Computed values

HfZrAu [I4mm, no. 107], (103) surface, top layer ZrAu, then Hf by r2SCAN meta-GGA → work function Φ 4.01 eV
Ho3Al2 [P42/mnm, no. 136], (100) surface, top layer 2 Ho, then 2 Al by r2SCAN meta-GGA → work function Φ 3.19 eV
NdFe2Si2 [I4/mmm, no. 139], (101) surface, top layer a half layer of Nd, then Fe by r2SCAN meta-GGA → work function Φ 2.98 eV
Ge2SbTe4 [C2/m, no. 12], (20-1) surface, top layer Te, then Ge by r2SCAN+rVV10 → work function Φ 4.90 eV